Calculated properties

C22H12S2 [P2_1] ([010]–[100] shear strain: +3%) was studied in rVV10, where its mean nearest-neighbour (NN) spacing equals 1.213 Å, its min. H–1NN distance equals 1.089 Å and its maximum first-shell H–neighbour separation r_max equals 1.092 Å.

Within r2SCAN meta-GGA, Ti3SbTe6 [R-3] (with the lattice vectors of Ti3VTe6) is found to have a mean nearest-neighbour (NN) spacing of 2.756 Å and a mean bond length between the Sb site and its 6 nearest neighbours of 3.007 Å.

Within r2SCAN meta-GGA, a two-dimensional crystal of ordered AuBr0.5I0.5 (remark: doubtful) is found to have a mean nearest-neighbour (NN) spacing of 2.777 Å.

Within DFT (PBEsol), Ti2CrPt9 [P4/mmm] ((110) in-plane biaxial strain of -3%, no out-of-plane cell relaxation) is found to have a mean nearest-neighbour (NN) spacing of 2.660 Å, a min. Pt–1NN distance of 2.654 Å and a maximum first-shell Pt–neighbour separation r_max of 2.749 Å.